| crystal | space group | case | method | result | measured |
|---|---|---|---|---|---|
| MnNi₂Sb | P4/mmm | P4/mmm order with 67% unlike pairs | LDA | density ρ 9.718 g cm⁻³; average distance from each atom to its closest neighbor 2.609 Å | - |
| ordered Hf₀.₅Zr₀.₅SiO₄ | I-4m2 | - | GGA-PBE | density ρ 5.676 g cm⁻³; average distance from each atom to its closest neighbor 1.720 Å; cell length a 6.646 Å; unit-cell parameter c 6.012 Å; average distance from the Zr site to its 8 nearest neighbors 2.214 Å | - |
| In₂HfGeO₇ | Cm | - | GGA-PBEsol | density ρ 6.381 g cm⁻³; average distance from each atom to its closest neighbor 1.888 Å; cell length a 6.680 Å; b-axis length 8.911 Å; unit-cell parameter c 5.281 Å; lattice angle β of the conventional cell 101.0 degrees | - |
| Ta₃Ru₃P₂ | Pm | - | GGA-PBEsol | density ρ 12.59 g cm⁻³; average distance from each atom to its closest neighbor 2.438 Å; cell length a 4.656 Å; b-axis length 3.440 Å; unit-cell parameter c 7.496 Å; lattice angle β of the conventional cell 93.88 degrees | - |
| Mo2WN3 | P-6m2 | - | GGA-PBEsol | density ρ 11.61 g cm⁻³; average distance from each atom to its closest neighbor 2.152 Å; cell length a 2.845 Å; unit-cell parameter c 8.526 Å; average distance from the W site to its 6 nearest neighbors 2.141 Å | - |
| Ti₃Ir₃Ge₂Si | P3 | - | GGA-PBEsol | density ρ 11.11 g cm⁻³; average distance from each atom to its closest neighbor 2.489 Å; cell length a 6.331 Å; unit-cell parameter c 3.850 Å; average distance from the Ir site to its 8 nearest neighbors 2.619 Å | - |
| SnWO₅ | Pmc2₁ | - | rev-vdW-DF2 | density ρ 5.838 g cm⁻³; average distance from each atom to its closest neighbor 1.868 Å; cell length a 3.460 Å; b-axis length 11.68 Å; unit-cell parameter c 5.383 Å; average distance from the Sn site to its 4 nearest neighbors 1.991 Å | - |
| MoC2 | P6222 | - | GGA-PBEsol | density ρ 7.772 g cm⁻³; average distance from each atom to its closest neighbor 2.124 Å; cell length a 4.049 Å; unit-cell parameter c 5.416 Å; average distance from the C site to its 10 nearest neighbors 2.260 Å | - |
| Cd₃HgZn₂S₆ | P3m1 | - | GGA-PBE | density ρ 4.929 g cm⁻³; average distance from each atom to its closest neighbor 2.464 Å; cell length a 4.073 Å; unit-cell parameter c 20.18 Å; average distance from the S site to its 4 nearest neighbors 2.507 Å | - |
| CoNiSi₂ | Pmn2₁ | - | GGA-PBE | density ρ 6.027 g cm⁻³; average distance from each atom to its closest neighbor 2.279 Å; cell length a 3.172 Å; b-axis length 5.210 Å; unit-cell parameter c 5.794 Å; average distance from the Ni site to its 10 nearest neighbors 2.491 Å | - |
| PbS | Cmcm | - | rev-vdW-DF2 | density ρ 7.646 g cm⁻³; average distance from each atom to its closest neighbor 2.712 Å; cell length a 4.136 Å; b-axis length 11.72 Å; unit-cell parameter c 4.289 Å; average distance from the Pb site to its 5 nearest neighbors 2.929 Å | PbS (galena, Fm-3m): density = 7.58 g/cm³ (specific gravity) |
| YSc₂AlN₄ | Pmmm | - | GGA-PBEsol | density ρ 4.795 g cm⁻³; average distance from each atom to its closest neighbor 2.173 Å | - |